Simulation summary

## Sc3AuO6(100) (No. 2), 9.6 Å film
N12-SX results
E_vac − E_CBM: 2.61 eV

## La2PdZn (P21/m), (100) surface, 11.1 Å film
r²SCAN+SOC results
remark: doubtful: it includes the strain energy of another functional's geometry
surface formation energy: 0.68 J m⁻²

## Y2ScAlO6 (R-3), (11-20) surface, 5.5 Å film
HSE06 results
computed bandgap: 5.04 eV

## Ag2HgSnS4 (No. 31)
GW (G0W0@HSE06) results
computed max. energy gap near E_F: 0.934 eV
computed energy of the lowest unoccupied state relative to the highest occupied state: 0.934 eV
measured: band gap 1.32 eV (wurtzite-stannite)